Calculations on an F atom (in C5HF6O2; bonded to C; one of 6 alike) of reacted hexafluoroacetylacetone (enol) (split into C5HF6O2 (on Hf) and H (on O)) on aminated (001) surface of monoclinic HfO₂ with 3.8 bridging NH₂ and 3.8 bridging OH groups per nm² (at a coverage of 0.95/nm²) with PBEsol ΔSCF on r2SCAN+rVV10 geometries (remark: not checked against measurements; the surface is metastable, as it has a lower form; other products may be lower) yield a core-level F 1s binding-energy shift (relative to F bonded to C in gaseous Hhfac, a mean over 6 such atoms) of -1.79 eV.

Calculations on an F atom (bonded to Si of the surface) of reacted SF4 (split into CH3F3S (with CH3 from the slab, with no bond to the surface) and F (on Si)) on (101)-oriented α-cristobalite SiO₂ with surface concentrations of 2.4 × 10¹⁴ OSi(CH3)3/cm² and 2.4 × 10¹⁴ OH/cm² (at a coverage of 0.61/nm²) with HSE06 ΔSCF on r2SCAN+rVV10 geometries (remark: not checked against measurements; one of several forms of this termination; other products may be lower) yield a core-level F 1s binding-energy shift (relative to F bonded to S in gaseous SF4, a mean over 4 such atoms) of -2.92 eV.

With r2SCAN ΔSCF, we obtain for a Sr–F defect pair (Sr_{Zr}–F_{O}) in monoclinic ZrO₂ (charge -1, on the O site with 3 Zr at 2.05 to 2.16 Å, atom: F with 2 Zr at 2.09 to 2.23 Å, 1 Sr at 2.31 Å and 3 O at 2.45 to 2.69 Å, part of the defect) (remark: such values missed their lab check, which had only other elements) a core-level F 1s binding-energy shift (relative to F on O's site at charge +1) of -0.65 eV, an initial-state part of the F 1s shift (relative to F on O's site at charge +1) of -0.74 eV and a final-state (screening) part of the F 1s shift (relative to F on O's site at charge +1) of 0.09 eV.

With PBEsol ΔSCF on r2SCAN+rVV10 geometries, we obtain for an F atom (bonded to B; accepting an H bond from N; one of 2 alike) of intact adsorbed BF3 on β-Si₃N₄(0001) surface with 6.0 OH and 6.0 NH groups per nm² (at a coverage of 0.67/nm²) (remark: not checked against measurements; the surface is metastable, as it has a lower form; a bond of the surface opens) a core-level F 1s binding-energy shift (relative to F bonded to B in gaseous BF3) of -4.14 eV.